Simulation summary

Calculations on a hydroxyl's O at interstitial H (charge +1) in a-In–Ga–Zn–O with cation ratio In:Ga:Zn = 4:1:1 with HSE06 ΔSCF on r2SCAN geometries (remark: a learned potential made the glass; without the cell's charged background, about 0.2 eV higher per unit of positive charge; some sites aren't minima in HSE06; some sites include a lasting rearrangement of the glass) yield a site-averaged O 1s CLS in 3-fold indium coordination (11 sites, site BE minus mean O BE in the defect-free film) of 1.67 eV.